## AlO(OH) (C2/m)
r²SCAN results
magnetization M: 0.0 μ_B/atom

## TlS2 (I4/mcm)
r²SCAN+rVV10 results
magnetization M: 0.0 μ_B/atom